First-principles data

With HSE06 on r2SCAN geometries, we obtain for an ordered alloy with arsenic at a site fraction x = 1/32 on the silicon sublattice of silicon [Fd3̄m, #227] (neutral Si31As cell of symmetry I-43m, in tension along [111], other stresses relaxed) (remark: on a coarse k-mesh that may miss the band edges) a HOMO–LUMO gap at the maximum r2SCAN stress (zero if the dopant introduces carriers) of 0.00 eV.